Computed values

ZnCoHfSc [P4mm], spin polarization neglected by DFT-r2SCAN (remark: doubtful: it includes the strain energy of another functional's geometry) => energy relative to the ferromagnetically initialized state 228.7 meV per Co atom
double perovskite WCoCa2O6, spin polarization neglected by DFT-PBEsol => energy relative to the ferromagnetically initialized state 177.2 meV per Co atom
CoK2Te2 [Ibam], spin polarization neglected by BLYP (remark: doubtful: it includes the strain energy of another functional's geometry) => energy relative to the ferromagnetically initialized state 398.7 meV per Co atom
AlAg3Co4 [Cm], spin polarization neglected by DFT (LDA) (remark: doubtful: it includes the strain energy of another functional's geometry) => energy relative to the ferromagnetically initialized state -17.02 meV per Co atom